DFT results

formula  system  method  remark  mixing energy relative to isostructural Al₂TeSe and Al₂TeS sheets [meV atom⁻¹]
Al₄Te₂SeS  freestanding sheet  GGA-PBEsol  doubtful: the cell and its end members may not have kept one structure  -0.815